## Yb2Cu(BO3)2 (C2/m)
r2SCAN results
ρλ along the worst axis: 166 ×10⁻¹⁶ Ω m²
degree of spin polarization of the current: -100 %